Computed values

| formula | symmetry | case | functional | remark | result |
|---|---|---|---|---|---|
| Sc₂Ga₃ | Immm | - | optPBE-vdW | doubtful: it includes the strain energy of another functional's geometry | formation energy per atom -0.50 eV/atom |
| C₆BrCl₂N₃O₆ | C2 | at 1.5 GPa | rVV10 | - | theoretical Eg^dir 2.206 eV |